formula & space group & case & theory & remark & result \\
\hline
NO adsorbed on chlorinated monoclinic HfO2(-111), with 2.3 terminal Cl and 6.9 bridging Cl per nm² & - & coverage 0.76 per nm², intact & r²SCAN+rVV10 & - & deformation energy of the surface 0.01 eV; deformation energy of the adsorbate 0.00 eV; interaction energy of the deformed adsorbate and surface -0.20 eV; nonlocal dispersion term of the adsorption energy -0.10 eV; zero-point energy change on adsorption 0.02 eV; highest harmonic wavenumber of the adsorbate 1941 cm-1 \\
SiH$_{4}$* → SiH$_{3}$* + H* step on an Rh(111) slab with 2.5 Me-amd per nm² already adsorbed & - & 1.57 nm² cell, Me-amd: N,N'-dimethylacetamidinate & optB88-vdW//rev-vdW-DF2 & the same calculation in rev-vdW-DF2 missed its lab check on clean surfaces' barriers; the path may rise further; only an estimate, as no saddle converged & energy of the transition state relative to the gas-phase reactant -0.15 eV \\
a-Ga-Zn-O (cation ratio Ga:Zn = 1:5) & - & O atom (bonded to 1 Ga and 3 Zn; 2.92 Å from the defect) at interstitial H (charge +1; as a hydroxyl; nearest metals Ga at 2.4 Å, Zn at 2.4 Å, Zn at 2.5 Å, Ga at 2.6 Å and Zn at 2.7 Å) & LAK on r²SCAN geometries & such values missed their lab check; a learned potential made the glass & quadrupole coupling C_Q of ¹⁷O -2.07 MHz \\
amorphous 1:1:4 indium-gallium-zinc oxide & - & O atom (neighbours Zn at 1.86 Å (which has 2 O), Zn at 1.94 Å (4 O), In at 2.06 Å (5 O); 3.39 Å from the defect) at an O vacancy holding one H (charge -1; as H on metal; the missing O was bonded to 1 In and 3 Zn; nearest metals Zn at 1.7 Å, Zn at 1.9 Å, Zn at 2.0 Å, In at 2.4 Å and Zn at 3.6 Å) & LAK ΔSCF on r²SCAN geometries & not checked against measurements; a learned potential made the glass; it may ionize in a larger cell; metals trap two of the electrons, and in HSE06 such forms are almost never as stable as charge +1; includes a lasting rearrangement of the glass; without the cell's charged background, about 0.2 eV higher per unit of positive charge & core-level O 1s binding-energy shift (relative to its element's mean in the defect-free film) -0.88 eV \\
reaction of Al(CH$_{3}$CH(CH$_{2}$)CH$_{3}$)2* with NiCl$_{2}$* to form Al(CH$_{3}$CH(CH$_{2}$)CH$_{3}$)2Cl* and NiCl* on Al-terminated Ni$_{2}$Al$_{3}$(10$\bar{1}$1) & - & - & rev-vdW-DF2 & a lower path, on which other bonds change too, may exist & Ni-Cl distance in the transition state (breaking bond) 2.57 Å; Al-Cl distance in the transition state (forming bond) 3.30 Å; magnitude of the transition state's imaginary frequency (rigid slab) 62 cm-1; zero-point correction to the forward barrier 0.02 eV \\
a-In-Ga-O (cation ratio In:Ga = 3:1) & - & Ga atom (bonded to 4 O; 3.56 Å from the defect) at interstitial H (charge -1; as a hydroxyl; nearest metals In at 2.6 Å, In at 2.6 Å, In at 2.7 Å, In at 2.7 Å and In at 3.1 Å) & r2SCAN & such values missed their lab check; a learned potential made the glass; metals trap two of the electrons, and in HSE06 such forms are almost never as stable as charge +1; includes a lasting rearrangement of the glass & quadrupole coupling C_Q of ⁷¹Ga 22.2 MHz; field-gradient asymmetry η 0.06 \\
AlH(iPr-amd) adsorbed on Al/Cu-terminated η2-CuAl(001) (axes b < c < a) & - & iPr-amd: N,N'-diisopropylacetamidinate & rev-vdW-DF2 & - & Al-N bond length within the adsorbate 1.97 Å; longest C-N bond length within the adsorbate 1.57 Å; Al-H bond length within the adsorbate 1.60 Å \\
unsupported (001) nanosheet comprising 8 cationic layers of orthorhombic Pca21-ZrO$_{2}$ & - & c as the polar axis, unpassivated, surface polarity assigned as cleaved & r²SCAN on r²SCAN+rVV10 geometries & not checked against measurements; the film left that phase as it relaxed, and what it became depends on the search & vacuum level at the polarization's positive face minus that at its negative face 0.00 eV \\
diamond-cubic germanium & #227 & carbon-vacancy complex, at the measured lattice, charge -1, spin 1/2, about Cs symmetry, nucleus: Ge with 4 Ge at 2.44 to 2.48 Å, 3.55 Å from the atom with the most spin, mean of 2 alike & r²SCAN on HSE06 geometries & sensitive to the k-mesh & net spin on the atom (in its Voronoi cell) 0.043 electrons \\
gaseous SO2 & - & name: sulfur dioxide & binary-encounter-Bethe (BEB) theory on Hartree-Fock orbitals with an ωB97M-V threshold & this method missed its lab check & peak total electron-impact ionization cross section 4.96 Å² \\
Ruddlesden-Popper Sr$_{4}$Ti$_{3}$O$_{10}$ with 4 Sr replaced by Ba per 2 formula units & - & lowest-energy arrangement found, stress-free, space group I4/mmm, axes of the ideal Ruddlesden-Popper cell with a ≤ b & LDA & not checked against measurements; functionals disagree on whether it's polar; includes local shifts around the defects & ionic polarization from formal charges 0.0 μC/cm² \\
a-Ga-Zn-O (cation ratio Ga:Zn = 1:1) & - & O atom (bonded to 2 Ga and 1 Zn; 2.72 Å from the defect) at an O vacancy holding one H (charge -1; as H on metal; the missing O was bonded to 2 Ga and 2 Zn; nearest metals Ga at 1.1 Å, Ga at 1.7 Å, Zn at 2.3 Å, Zn at 2.4 Å and Zn at 3.5 Å) & HSE06 on r²SCAN geometries & such values missed their lab check; a learned potential made the glass; metals trap two of the electrons & quadrupole coupling C_Q of ¹⁷O 5.85 MHz \\
short-circuited metal-insulator-metal stack (metal: Mo(110), insulator: wurtzite Al$_{0.67}$Sc$_{0.33}$N(0001)) & - & 8 cation planes thick, ordered alloy with zigzag chains of the rarer cation, bcc Mo strained to fit the film, abrupt single-domain model, with Hf in place of all the outermost cations at its top interface, polarized toward the top interface & PBEsol on r²SCAN+rVV10 geometries & not checked against measurements & out-of-plane electric field in the film (negative if it opposes the polarization) 0.6 MV/cm \\
N dangling bond backed by two Si and one Ga, with the N replaced by O, near the Si$_{3}$N$_{4}$/polar GaN interfaces & - & interface 1, GaN (0001) (Ga face)/amorphous Si$_{3}$N$_{4}$, d = 1.4 Å into the Si$_{3}$N$_{4}$ & HISS & one site in one model; the defect moves or rebonds away from this site; not checked against measurements & passivation reaction energy (negative if exothermic) exchanging atoms with O2 molecules and N2 molecules (Fermi level at mid-gap of GaN) -3.29 eV \\
amorphous 10:1:1 indium-gallium-zinc oxide & - & O atom (bonded to 4 In; 3.57 Å from the defect) at an O vacancy with one H 2.6 Å away (charge -1; as H on metal; the missing O was bonded to 3 In; the metals nearest to the vacant site are In at 1.9 Å, In at 2.2 Å, In at 2.3 Å, In at 2.9 Å and Zn at 3.2 Å) & LAK on r²SCAN geometries & such values missed their lab check; a learned potential made the glass; it may ionize in a larger cell; metals trap two of the electrons, and in HSE06 such forms are almost never as stable as charge +1 & quadrupole coupling C_Q of ¹⁷O 1.20 MHz \\
AlSb & F-43m & Nb on Al's site & r²SCAN+rVV10 & - & distance from the Nb atom to its nearest neighbour, Al (charge -2) 2.66 Å; displacement of the Nb atom from the lattice site (charge -2) 2.57 Å \\
a-SiO$_{2}$ terminated by OH at an areal density of 4.1 nm⁻² & - & band of the twist of CH2 bonded to C and N (mixed with the wag of CH2 bonded to C and N; the higher in wavenumber of 2 such; one mode per cell) at the reacting site before the step O-H* + (O)2Hf(NEtMe)2* → (O)3Hf(NEtMe)* + HNEtMe (earlier: Hf(NEtMe)4 binds at O-H and loses NEtMe as HNEtMe, then the grafted group loses NEtMe as HNEtMe to another O-H), 1.5 nm² supercell & PBEsol & not checked against measurements; one small patch, and a learned potential made the glass; rough, from few k-points & infrared intensity (per cell, summed over both in-plane directions) 6.5 km/mol \\
Sb_4 cluster on Si(100)-(2×1) with H on both dimer atoms, one apiece & - & lowest-energy geometry found, no chemical reaction with the support & rev-vdW-DF2 & the same calculation in r2SCAN+rVV10 missed its lab check; a much lower form may have been missed; the flat form isn't level & binding energy per atom against free atoms (positive if bound) 2.53 eV \\
amorphous InGaZnO$_{4}$ generated with a cooling rate of 3 K/ps & - & In atom (bonded to 5 O; to 6 O without the defect; 1.96 Å from the defect) at an O vacancy with one H 2.9 Å away (charge -1; as H on metal; the missing O was bonded to 3 In; the metals nearest to the vacant site are In at 1.9 Å, In at 1.9 Å, In at 2.0 Å, Zn at 2.9 Å and Ga at 3.5 Å) & r2SCAN & such values missed their lab check, which had only other elements; a learned potential made the glass; metals trap two of the electrons, and in HSE06 such forms are almost never as stable as charge +1; includes a lasting rearrangement of the glass & quadrupole coupling C_Q of ¹¹⁵In -141 MHz; field-gradient asymmetry η 0.81 \\
Ti$_{30}$Al$_{45}$N$_{25}$ in amorphous form & - & rapidly cooled from the liquid state & PBEsol & its elements have begun to separate, so it may depend on the cell's size; a learned potential made the glass & typical distance from N to the nearest N 2.76 Å; typical distance from N to the nearest Ti 2.00 Å; typical distance from N to the nearest Al 1.94 Å; typical distance from Ti to the nearest Ti 2.80 Å; typical distance from Ti to the nearest Al 2.71 Å; typical distance from Al to the nearest Al 2.64 Å \\
ordered Ga$_{0.875}$Al$_{0.125}$As & #216 & iron interstitial, alloy with an ordered atomic arrangement & r²SCAN with HSE06 band edges & a lower state may be missing; spin-orbit coupling matters here, and is left out; less sure for a partly filled d or f shell & transition level above valence band (+1/0) 1.04 eV; transition level below conduction band (+1/0) 0.45 eV \\
polar orthorhombic (Pca21) HfO2 with La on 6.25% of the cation sites and Ta on 6.25% of the cation sites & - & (001) film at +2% biaxial strain, one quasi-random Hf28La2Ta2O64 cell, uniform polarization reversal with the polar and spacer layers swapping roles & r²SCAN+rVV10 & this method missed its lab check; the path passes a structure below both polar states; real films switch at far lower fields & intrinsic coercive field from the path's steepest slope (forward) 28.2 MV/cm; intrinsic coercive field from the path's steepest slope (backward) 21.7 MV/cm \\
wurtzite AlN & P63mc & B on Al's site next to Y on Al's site, charge +1, spin 1/2, about Cs symmetry, nucleus: N with 1 B at 1.46 Å, 2 Al at 1.91 to 1.92 Å and 1 Y at 2.22 Å, 3.31 Å from the atom with the most spin & PBEsol on HSE06 geometries & - & isotropic ¹⁴N hyperfine coupling a 0.63 MHz; axial ¹⁴N hyperfine coupling b (A∥ = a + 2b) 1.43 MHz; quadrupole coupling eQVzz/h of ¹⁴N 0.93 MHz; net spin on the atom (in its Voronoi cell) 0.026 electrons \\
gaseous Ni(N(CH3)2)Cl & - & - & PBE0-D3(BJ)//ωB97X-D3(BJ) & the singlet is spin-contaminated, so the true gap may be twice this & energy of the singlet relative to the triplet 34.3 kJ/mol \\